Simulation summary

1. orthorhombic Al1 Co1 Mn1 Si1 (space group Pmmm, no. 47): r2SCAN meta-GGA formation energy from the elements -0.34 eV/atom
2. CeZrTaN3 (space group P21/m): r2SCAN meta-GGA formation energy from the elements -1.70 eV/atom
3. ZrFe6Sn6 (space group P6/mmm): r2SCAN meta-GGA formation energy from the elements -0.04 eV/atom
4. hexagonal As1 C1 Cr2 (space group P6_3/mmc, no. 194): r2SCAN meta-GGA formation energy from the elements -0.13 eV/atom
5. rhombohedral Cl6 Ge1 Tl2 Zn1 (space group R-3, no. 148): r²SCAN+rVV10 formation energy from the elements -1.19 eV/atom
6. orthorhombic Cu1 O7 Sr1 V2 (space group Pnma, no. 62): r²SCAN+U formation energy from the elements -2.36 eV/atom
7. rhombohedral Cr1 O3 V1 (space group R-3, no. 148): r²SCAN+U formation energy from the elements -2.44 eV/atom
8. rhombohedral N1 Nb1 Ti2 (space group R-3m, no. 166): r2SCAN meta-GGA formation energy from the elements -1.03 eV/atom
9. YAg2Sn3Se6 (space group C2/m): r²SCAN+rVV10 formation energy from the elements -0.69 eV/atom
10. rhombohedral ordered HfAs0.5P0.5 (space group R3m, no. 160): r2SCAN meta-GGA formation energy from the elements -1.30 eV/atom
11. RaN (space group C2/m): r²SCAN+rVV10 formation energy from the elements -0.49 eV/atom
12. CaYAu2 (space group Amm2): r2SCAN meta-GGA formation energy from the elements -0.88 eV/atom
13. triclinic C12H11BrN2O (space group P-1, no. 2): r²SCAN+rVV10 formation energy from the elements -0.10 eV/atom
14. cubic Os4 P12 U1 (space group Im-3, no. 204): r2SCAN meta-GGA formation energy from the elements -0.65 eV/atom
15. monoclinic Cl2 Cu2 Fr1 I1 (space group P2_1/m, no. 11): r²SCAN+rVV10 formation energy from the elements -1.06 eV/atom
16. orthorhombic Np2 S3 (space group Pnma, no. 62): r2SCAN meta-GGA formation energy from the elements -2.18 eV/atom
17. monoclinic Mg2 Pt3 Sb3 Ta1 (space group Cc, no. 9): r2SCAN meta-GGA formation energy from the elements -0.74 eV/atom
18. monoclinic In1 Pd2 Te1 (space group P2_1/c, no. 14): r2SCAN meta-GGA formation energy from the elements -0.48 eV/atom
19. Ta3Ga2C (space group P4132): r2SCAN meta-GGA formation energy from the elements -0.45 eV/atom
20. hexagonal Al3 Rh1 (space group P6_3/mmc, no. 194): r2SCAN meta-GGA formation energy from the elements -0.69 eV/atom
21. Mg4SnGe (space group R-3m): r2SCAN meta-GGA formation energy from the elements -0.29 eV/atom
22. hexagonal F8 Nb1 Rb3 (space group P6_3mc, no. 186): r2SCAN meta-GGA formation energy from the elements -3.31 eV/atom
23. tetragonal Cu2 F7 Rb2 Tl1 (space group I4/mmm, no. 139): r2SCAN meta-GGA formation energy from the elements -2.25 eV/atom
24. monoclinic Nb5 Ru6 Zr1 (space group P2/m, no. 10): r2SCAN meta-GGA formation energy from the elements -0.33 eV/atom